Calculated properties

[PBEsol+U] TiMg₆Se₈ (space group Fm3̄m): elastic constant C44 = 34.48 GPa, Poisson's ratio (Hill average) = 0.230, longitudinal speed of sound in a polycrystal = 4.930 km/s, transverse speed of sound in a polycrystal = 2.919 km/s, elastic Debye temperature = 347.4 K
[MACE-MPA-0 (machine-learned potential)] Mo₆Nb (space group R3̄m): elastic constant C44 = 139.7 GPa, Poisson's ratio (Hill average) = 0.343, longitudinal speed of sound in a polycrystal = 6.760 km/s, transverse speed of sound in a polycrystal = 3.308 km/s, elastic Debye temperature = 438.9 K
[MACE-MPA-0 (machine-learned potential)] SnRhTa₄ (space group I422): elastic constant C44 = 48.30 GPa, Poisson's ratio (Hill average) = 0.410
[SevenNet-l3i5 (machine-learned potential)] Al₂Ni₄HfSc (space group P6̄m2): elastic constant C44 = 46.76 GPa, Poisson's ratio (Hill average) = 0.352, longitudinal speed of sound in a polycrystal = 5.425 km/s, transverse speed of sound in a polycrystal = 2.592 km/s, elastic Debye temperature = 355.6 K
[SevenNet-0 (machine-learned potential)] Al4B2As5Sb (space group P3m1): elastic constant C44 = 23.14 GPa, Poisson's ratio (Hill average) = 0.321, Vickers hardness (empirical estimate) = 4.238 GPa, longitudinal speed of sound in a polycrystal = 5.064 km/s, transverse speed of sound in a polycrystal = 2.601 km/s, elastic Debye temperature = 314.9 K
[PET-OMat-S (machine-learned potential)] Ru₅FeSi₄ (space group P4/mmm) (remark: not the ground state): elastic constant C44 = 83.71 GPa, Poisson's ratio (Hill average) = 0.304, longitudinal speed of sound in a polycrystal = 6.528 km/s, transverse speed of sound in a polycrystal = 3.466 km/s, elastic Debye temperature = 493.5 K
[PET-OMAD-S (machine-learned potential)] B₄P₃Bi (space group I4̄2m): elastic constant C44 = 125.6 GPa, Poisson's ratio (Hill average) = 0.197, longitudinal speed of sound in a polycrystal = 7.202 km/s, transverse speed of sound in a polycrystal = 4.424 km/s, elastic Debye temperature = 615.5 K
[DFT-PBEsol] Cd₂CaAsSb (space group P3m1), constrained to the CaMg₂AsSb lattice: elastic constant C44 = 22.15 GPa, Poisson's ratio (Hill average) = 0.290, longitudinal speed of sound in a polycrystal = 3.794 km/s, transverse speed of sound in a polycrystal = 2.064 km/s, elastic Debye temperature = 233.3 K
[MEAM (force field)] Ni₇Cr (space group P4/mmm): elastic constant C44 = 122.6 GPa, Poisson's ratio (Hill average) = 0.302, longitudinal speed of sound in a polycrystal = 5.864 km/s, transverse speed of sound in a polycrystal = 3.125 km/s, elastic Debye temperature = 467.1 K
[DFT-PBEsol] AlSc₃ (space group Pm3̄m): elastic constant C44 = 55.28 GPa, Poisson's ratio (Hill average) = 0.228, longitudinal speed of sound in a polycrystal = 6.318 km/s, transverse speed of sound in a polycrystal = 3.752 km/s, elastic Debye temperature = 449.1 K
[DFT-PBEsol] NiMn₂Si (space group I4/mmm): elastic constant C44 = 140.6 GPa, Poisson's ratio (Hill average) = 0.315, longitudinal speed of sound in a polycrystal = 6.925 km/s, transverse speed of sound in a polycrystal = 3.598 km/s, elastic Debye temperature = 541.1 K
[PET-OMat-S (machine-learned potential)] Ti8Fe2InGa5 (space group I4/mmm) (remark: doubtful: the cell is unstable against strain in DFT): elastic constant C44 = 53.99 GPa, Poisson's ratio (Hill average) = 0.334, longitudinal speed of sound in a polycrystal = 5.283 km/s, transverse speed of sound in a polycrystal = 2.640 km/s, elastic Debye temperature = 352.9 K
[SevenNet-0 (machine-learned potential)] Ni9ZnSn2 (space group P4/mmm): elastic constant C44 = 76.56 GPa, Poisson's ratio (Hill average) = 0.356, longitudinal speed of sound in a polycrystal = 5.301 km/s, transverse speed of sound in a polycrystal = 2.504 km/s, elastic Debye temperature = 362.1 K
[MACE-MPA-0 (machine-learned potential)] Pt₃Co₃FeMn (space group P4mm): elastic constant C44 = 118.2 GPa, Poisson's ratio (Hill average) = 0.311, longitudinal speed of sound in a polycrystal = 4.881 km/s, transverse speed of sound in a polycrystal = 2.556 km/s, elastic Debye temperature = 358.3 K
[MACE-MPA-0 (machine-learned potential)] Zn₂Ni₄HfGe (space group P4/mmm) (remark: doubtful: it relaxed to a cell whose proportions differ from the given one's by over 8%): elastic constant C44 = 72.08 GPa, Poisson's ratio (Hill average) = 0.357, longitudinal speed of sound in a polycrystal = 4.622 km/s, transverse speed of sound in a polycrystal = 2.178 km/s, elastic Debye temperature = 309.4 K
[GFN1-xTB (tight binding)] Al₄NPAs₂ (space group P4̄m2): elastic constant C44 = 30.93 GPa, Poisson's ratio (Hill average) = 0.317, Vickers hardness (empirical estimate) = 4.344 GPa, longitudinal speed of sound in a polycrystal = 5.653 km/s, transverse speed of sound in a polycrystal = 2.927 km/s, elastic Debye temperature = 367.4 K
[PET-OMat-S (machine-learned potential)] Au5AgP (space group P4/mmm): elastic constant C44 = 15.23 GPa, Poisson's ratio (Hill average) = 0.432, longitudinal speed of sound in a polycrystal = 3.007 km/s, transverse speed of sound in a polycrystal = 1.040 km/s, elastic Debye temperature = 133.8 K
[SevenNet-0 (machine-learned potential)] Pd4CoNi4 (space group I4/mmm): elastic constant C44 = 100.9 GPa, Poisson's ratio (Hill average) = 0.357, longitudinal speed of sound in a polycrystal = 5.089 km/s, transverse speed of sound in a polycrystal = 2.399 km/s, elastic Debye temperature = 342.0 K
[PET-OMat-S (machine-learned potential)] Pd₅Os₄ (space group I4/mmm): elastic constant C44 = 150.2 GPa, Poisson's ratio (Hill average) = 0.295, longitudinal speed of sound in a polycrystal = 4.844 km/s, transverse speed of sound in a polycrystal = 2.613 km/s, elastic Debye temperature = 353.0 K
[DFT-r2SCAN] Ga₂Al₄AsBi₅ (space group P3m1), constrained to the Ga₂Al₄AsSb₅ lattice: elastic constant C44 = 24.37 GPa, Poisson's ratio (Hill average) = 0.318, longitudinal speed of sound in a polycrystal = 3.911 km/s, transverse speed of sound in a polycrystal = 2.022 km/s, elastic Debye temperature = 221.5 K
[SevenNet-l3i5 (machine-learned potential)] WRh4 (space group I4/m): elastic constant C44 = 132.0 GPa, Poisson's ratio (Hill average) = 0.361, longitudinal speed of sound in a polycrystal = 5.304 km/s, transverse speed of sound in a polycrystal = 2.472 km/s, elastic Debye temperature = 339.6 K
[DFT-r2SCAN] RbBrF₂ (space group R3̄m): elastic constant C44 = -1.42 GPa
[PET-MAD-S 1.6 (machine-learned potential)] Al₂NbTi₃N₂ (space group P3m1): elastic constant C44 = 138.6 GPa, Poisson's ratio (Hill average) = 0.192, longitudinal speed of sound in a polycrystal = 7.799 km/s, transverse speed of sound in a polycrystal = 4.817 km/s, elastic Debye temperature = 666.4 K
[DFT-r2SCAN] MnCrTa₂ (space group Fm3̄m): elastic constant C44 = 74.97 GPa, Poisson's ratio (Hill average) = 0.319, longitudinal speed of sound in a polycrystal = 5.266 km/s, transverse speed of sound in a polycrystal = 2.713 km/s, elastic Debye temperature = 372.0 K
[SevenNet-0 (machine-learned potential)] Co5RuCu (space group I4mm): elastic constant C44 = 55.55 GPa, Poisson's ratio (Hill average) = 0.365, longitudinal speed of sound in a polycrystal = 4.895 km/s, transverse speed of sound in a polycrystal = 2.255 km/s, elastic Debye temperature = 334.0 K
[SevenNet-0 (machine-learned potential)] ordered KLiSe₀.₅Te₀.₅ (space group P4mm): elastic constant C44 = 9.69 GPa, Poisson's ratio (Hill average) = 0.260, longitudinal speed of sound in a polycrystal = 3.314 km/s, transverse speed of sound in a polycrystal = 1.887 km/s, elastic Debye temperature = 206.5 K
[MACE-MPA-0 (machine-learned potential)] Tl₆PtSr (space group P4/mmm) (remark: doubtful: it relaxed to a cell whose proportions differ from the given one's by over 8%): elastic constant C44 = 3.11 GPa, Poisson's ratio (Hill average) = 0.411
[DFT-PBEsol] Nb2RuMo (space group P4/mmm) (remark: doubtful: differences from other cells or methods may come from unequal k-meshes, smearings or other settings): elastic constant C44 = 81.09 GPa
[PET-OMat-S (machine-learned potential)] Mg₃AuRh₄ (space group P4/mmm): elastic constant C44 = 93.95 GPa, Poisson's ratio (Hill average) = 0.320, longitudinal speed of sound in a polycrystal = 4.700 km/s, transverse speed of sound in a polycrystal = 2.420 km/s, elastic Debye temperature = 324.5 K
[PET-OMat-S+D3(BJ) (machine-learned potential)] ZnHg₅STe₅ (space group P3m1): elastic constant C44 = 10.78 GPa, Poisson's ratio (Hill average) = 0.361, longitudinal speed of sound in a polycrystal = 2.818 km/s, transverse speed of sound in a polycrystal = 1.314 km/s, elastic Debye temperature = 138.1 K
[PET-MAD-S 1.6 (machine-learned potential)] MoCaSe₄ (space group I4₁/a): elastic constant C44 = 13.30 GPa, Poisson's ratio (Hill average) = 0.339, longitudinal speed of sound in a polycrystal = 3.486 km/s, transverse speed of sound in a polycrystal = 1.722 km/s, elastic Debye temperature = 191.4 K
[DFT-PBEsol] GdOH (space group R3̄m): elastic constant C44 = 53.92 GPa, largest spin moment on one atom = 6.776 μB, Poisson's ratio (Hill average) = 0.278, longitudinal speed of sound in a polycrystal = 5.013 km/s, transverse speed of sound in a polycrystal = 2.779 km/s, elastic Debye temperature = 392.4 K